r2SCAN+rVV10//rev-vdW-DF2 predicts that the reaction CH3C(CH2)CH2* → CH3C(CH)CH2* + H* on Al-terminated Al3Ta(110) (remark: the same calculation in rev-vdW-DF2 missed its lab check) has a transition-state energy relative to the adsorbed reactant of 1.52 eV.
r2SCAN-D4//PBE0-D3(BJ) gives the gas-phase reaction Ir(EtCp)(chd) → Ir(chd) + EtCp (chd: 1,3-cyclohexadiene) (remark: not checked against measurements) a ΔH_diss(298 K) of the bond of 491.0 kJ mol⁻¹.
HSE06 on r2SCAN geometries predicts that a Ga atom (neighbours O at 1.83, 1.88, 1.88 and 1.88 Å; nearest metal In at 3.18 Å; 2.4 Å from the defect) at interstitial H (charge 0; as H on metal; nearest metals Zn at 1.8 Å, Ga at 2.1 Å, Ga at 2.4 Å, Ga at 2.6 Å and Ga at 3.3 Å) in a-InGaZnO₄ (cooling rate 3 K/ps) (remark: a learned potential made the glass; the structure isn't a minimum in HSE06; this form is never the stable one in HSE06) has a local s spin magnetization inside the PAW sphere of -0.003 electrons, a p-orbital spin population in the atom's PAW sphere of -0.005 electrons and a local d spin magnetization in the PAW sphere of 0.000 electrons.
PBEsol gives the band of the Si-O stretch of OH bonded to Si (mixed with the motion of the slab's own bonds; one mode per cell) on Si(111)–OH at 100% coverage of the Si atop sites (computational cell 1.2 nm² in area) (remark: an idealized termination) a mean length of the bonds involved in the stretch of 1.680 Å.
RPBE//r2SCAN+rVV10 gives the reaction 2 As (top layer) → As2(g) + a dimer vacancy (desorption of a group V dimer) at the two atoms of one dimer (bare As and bare As) on clean GaAs(001) with the β2(2×4) reconstruction (dimer in the top layer, surface cell of 2.55 nm²) (remark: not checked against measurements; for the first to leave a perfect terrace) a reaction energy to the separated products of 2.42 eV.
r2SCAN+rVV10 gives substitutional Zn on the Ge site in a freestanding puckered GeS monolayer (remark: an unsure charge correction; such values missed their lab check) an ε(2-/-) − E_v of 2.50 eV, an E_c − ε(2-/-) of -0.52 eV and a (-1/-2) transition level referenced to vacuum of -2.84 eV.
scalar-relativistic r2SCAN predicts that a pair of neutral Mn and W atoms in vacuum (zero of energy at infinitely separated atoms, lowest electronic state obtained) (remark: not checked against measurements) has an energy relative to the separated atoms at R = 0.7 Å of 673.7 eV, an energy relative to the separated atoms at R = 0.8 Å of 372.8 eV and an energy relative to the separated atoms at R = 0.9 Å of 211.4 eV.
PBEsol predicts that Zn at the (112̄1)[11̄00] symmetric tilt grain boundary of hcp Ru (solute coverage of one atom per 0.84 nm²) (remark: only its sign in r2SCAN was checked against measurements) has a free-surface minus interface segregation energy per solute atom (Rice-Wang, negative = embrittling), with the most stable site on either fracture surface of -1.37 eV.
RPBE + defect scattering theory gives a Li antisite on the Al site (Li_Al) in Al₃Li (No. 221) (remark: not checked against measurements) a dρ_0/dc (c → 0) of 2.94 μΩ cm per at.%.
r²SCAN gives wurtzite Al0.75Sc0.25N with La on 8.33% of the cation sites ((0001) film at +1% biaxial strain, one quasi-random Al32Sc12La4N48 cell, lowest unconstrained path found for polarization reversal in 48 formula units) (remark: not checked against measurements) an energy barrier to polarisation reversal, ΔE_b of 53.4 meV per formula unit.
r2SCAN+rVV10 predicts that polar orthorhombic (Pca21) ZrO2 with Al on 6.25% of the cation sites and compensating vacancies on 1.56% of the O sites ((001) film at 0% biaxial strain, one quasi-random Zr30Al2O63 cell) has a density of 5.866 g/cm3 and an effective phonon frequency of the polar modes of 275 cm-1.
ωB97M-V//ωB97X-D3(BJ) predicts that the gas-phase dissociative electron attachment e⁻ + EtC≡CEt → CH3CHCCCH2CH3 + H⁻ (parent molecule: 3-hexyne) (remark: not checked against measurements) has a thermochemical threshold at 0 K of 2.93 eV.